Computed values

PBEsol predicts that the (101) surface of Ba2CaCu2ZnO6 in P4/mmm (3.7 Å film) has a work function of 3.87 eV.
r²SCAN predicts that a (001) film of LaPdGe2 (about 9 Å thick, with Lu for the outermost La) has a work function of 4.35 eV.